DFT results

When silver monoiodide (No. 139) is calculated with the study of doping limits (r²SCAN+rVV10, against HSE06's band edges), the p-type doping limit above the valence-band top is -0.49 eV.
When TeO3 (P21/m) is calculated with the study of doping limits (r²SCAN, against HSE06's band edges), the p-type doping limit above the valence-band top is 1.33 eV.
When Rb₃AuSe₂ (No. 167) is calculated with the study of doping limits (r²SCAN+rVV10, against HSE06's band edges), the p-type doping limit above the valence-band top is -0.04 eV and the n-type doping limit below the conduction-band bottom is 0.27 eV.
We ran the study of doping limits (r²SCAN+rVV10, against HSE06's band edges) on Ge₄As₂Te₇ (No. 166) and found that its p-type doping limit above the valence-band top is -0.18 eV.
When ordered Mg₀.₇₅Zn₀.₂₅O (No. 221) is calculated with the study of doping limits (r²SCAN, against HSE06's band edges), the p-type doping limit above the valence-band top is -0.24 eV and the n-type doping limit below the conduction-band bottom is 0.81 eV.
We ran the study of doping limits (r²SCAN, against HSE06's band edges) on BaCuScSe₃ (No. 63) and found that its p-type doping limit above the valence-band top is -0.63 eV and its n-type doping limit below the conduction-band bottom is 0.40 eV.
We ran the study of doping limits (r²SCAN+rVV10, against HSE06's band edges) on CsNaTl6Sr12O16 (P3m1) and found that its p-type doping limit above the valence-band top is 1.03 eV, its n-type doping limit below the conduction-band bottom is 1.01 eV and its lower doping limit is 1.01 eV.
We ran the study of doping limits (r²SCAN, against HSE06's band edges) on titanium(IV) oxysulfate (No. 62) and found that its p-type doping limit above the valence-band top is 2.17 eV and its n-type doping limit below the conduction-band bottom is 0.31 eV.
We ran the study of doping limits (r²SCAN, against HSE06's band edges) on WMo₂Fe₃Ge₃ (No. 156) and found that its p-type doping limit above the valence-band top is 0.05 eV and its n-type doping limit below the conduction-band bottom is -0.52 eV.
We ran the study of doping limits (r²SCAN, against HSE06's band edges) on LiZrNiIn (No. 216) and found that its p-type doping limit above the valence-band top is -0.26 eV and its n-type doping limit below the conduction-band bottom is 0.09 eV.
We ran the study of doping limits (r²SCAN, against HSE06's band edges) on 2H-AuAlO₂ (No. 194) and found that its p-type doping limit above the valence-band top is -2.04 eV and its n-type doping limit below the conduction-band bottom is 1.18 eV.
When RbGaGe4Se10 (I-4) is calculated with the study of doping limits (r²SCAN+rVV10, against HSE06's band edges), the p-type doping limit above the valence-band top is 0.94 eV, the n-type doping limit below the conduction-band bottom is 0.85 eV and the lower doping limit is 0.85 eV.
When PtSiS (No. 29) is calculated with the study of doping limits (r²SCAN+rVV10, against HSE06's band edges), the p-type doping limit above the valence-band top is -0.36 eV, the n-type doping limit below the conduction-band bottom is -0.73 eV and the higher doping limit is -0.36 eV.
We ran the study of doping limits (r²SCAN, against HSE06's band edges) on Sn₂GeO₆ (No. 60) and found that its p-type doping limit above the valence-band top is 1.41 eV and its n-type doping limit below the conduction-band bottom is -1.93 eV.
When Li₃YN₂ (No. 206) is calculated with the study of doping limits (r²SCAN, against HSE06's band edges), the p-type doping limit above the valence-band top is 0.69 eV, the n-type doping limit below the conduction-band bottom is 0.38 eV and the lower doping limit is 0.38 eV.
When LaAlN2 (P3121) is calculated with the study of doping limits (r²SCAN, against HSE06's band edges), the p-type doping limit above the valence-band top is 0.56 eV and the n-type doping limit below the conduction-band bottom is 0.15 eV.
When ordered Sc₀.₂₅Ga₀.₇₅N (No. 31) is calculated with the study of doping limits (r²SCAN, against HSE06's band edges), the p-type doping limit above the valence-band top is 0.85 eV, the n-type doping limit below the conduction-band bottom is -0.45 eV and the higher doping limit is 0.85 eV.
We ran the study of doping limits (r²SCAN+rVV10, against HSE06's band edges) on Mg₃Te₂I₂ (No. 164) and found that its p-type doping limit above the valence-band top is 0.35 eV, its n-type doping limit below the conduction-band bottom is 0.11 eV and its higher doping limit is 0.35 eV.
We ran the study of doping limits (r²SCAN+rVV10, against HSE06's band edges) on Cd₂GeTeSe₃ (No. 1) and found that its p-type doping limit above the valence-band top is 0.24 eV and its n-type doping limit below the conduction-band bottom is 0.05 eV.
When Ag4Hg4V3O12(AsO4) (C2) is calculated with the study of doping limits (r²SCAN, against HSE06's band edges), the p-type doping limit above the valence-band top is 0.93 eV, the n-type doping limit below the conduction-band bottom is 1.15 eV and the lower doping limit is 0.93 eV.
We ran the study of doping limits (r²SCAN, against HSE06's band edges) on zinc aluminum telluride (No. 113) and found that its p-type doping limit above the valence-band top is 0.60 eV, its n-type doping limit below the conduction-band bottom is 0.84 eV and its lower doping limit is 0.60 eV.
We ran the study of doping limits (r²SCAN, against HSE06's band edges) on sodium zinc orthosilicate (No. 7) and found that its p-type doping limit above the valence-band top is 1.28 eV and its n-type doping limit below the conduction-band bottom is 0.50 eV.
We ran the study of doping limits (r²SCAN, against HSE06's band edges) on ordered K₀.₇₅Li₀.₂₅NbO₃ (No. 99) and found that its p-type doping limit above the valence-band top is 1.51 eV.
We ran the study of doping limits (r²SCAN+rVV10, against HSE06's band edges) on Cd4SeS3 (Pm-3m) and found that its p-type doping limit above the valence-band top is 0.03 eV and its n-type doping limit below the conduction-band bottom is -0.99 eV.
We ran the study of doping limits (r²SCAN+rVV10, against HSE06's band edges) on Ca₄Sb₂Se₃Cl₂ (No. 166) and found that its p-type doping limit above the valence-band top is -0.62 eV and its n-type doping limit below the conduction-band bottom is 0.19 eV.
When bismuth trisulfide (No. 166) is calculated with the study of doping limits (r²SCAN+rVV10, against HSE06's band edges), the p-type doping limit above the valence-band top is 0.44 eV and the n-type doping limit below the conduction-band bottom is -0.15 eV.
We ran the study of doping limits (r²SCAN, against HSE06's band edges) on kyawthuite (bismuth antimonate) (No. 15) and found that its p-type doping limit above the valence-band top is 1.18 eV and its n-type doping limit below the conduction-band bottom is 0.13 eV.
When ordered K₀.₅Na₀.₅TaO₃ (No. 146) is calculated with the study of doping limits (r²SCAN, against HSE06's band edges), the p-type doping limit above the valence-band top is 1.06 eV and the n-type doping limit below the conduction-band bottom is -0.74 eV.
When WTeSe (No. 160) is calculated with the study of doping limits (r²SCAN+rVV10, against HSE06's band edges), the p-type doping limit above the valence-band top is -1.36 eV and the n-type doping limit below the conduction-band bottom is -0.70 eV.
When Sn₂Ge₉Si₂ (No. 17) is calculated with the study of doping limits (r²SCAN, against HSE06's band edges), the p-type doping limit above the valence-band top is -0.53 eV and the n-type doping limit below the conduction-band bottom is -0.13 eV.
We ran the study of doping limits (r²SCAN, against HSE06's band edges) on Si₄O₇ (No. 145) and found that its p-type doping limit above the valence-band top is 0.27 eV.
We ran the study of doping limits (r²SCAN, against HSE06's band edges) on Sr₃CdB₈S₁₆ (No. 3) and found that its p-type doping limit above the valence-band top is 0.95 eV, its n-type doping limit below the conduction-band bottom is 0.94 eV and its higher doping limit is 0.95 eV.